Calculated properties

We ran DFT-r2SCAN on the (10-14) surface of NaLu2F7 [R-3m] and found that its surface energy σ is 0.56 J/m^2.
When CrFeP [Pnma] is calculated with DFT-r2SCAN, the ΔE_f is -0.51 eV atom⁻¹.
When the (001) surface of Nb5GaB2 [I4/mcm] is calculated with DFT-r2SCAN, the surface energy σ is 2.40 J/m^2.
When YPtBi [F-43m] (gap: HSE06) is calculated with r²SCAN, with independent particles, the film thickness required to reach an optical density of 3 at 193 nm is 41 nm, the optical constant n of the film at a wavelength of 193 nm is 1.68 and the imaginary part of the film's refractive index at 193 nm is 2.59.